Simulation summary

Within HSE06@PBE, ordered SnS1.5Se0.5 [P3m1, trigonal] (+0.75% isotropic strain within the (0001) plane) is found to have a calculated direct band gap of 1.653 eV.

Within GFN1-xTB (tight binding), ordered InP0.5As0.25Sb0.25 [P-4m2, tetragonal] (8 GPa) is found to have a min. optical phonon freq. at Γ (imag. as negative) of -60.45 cm^-1.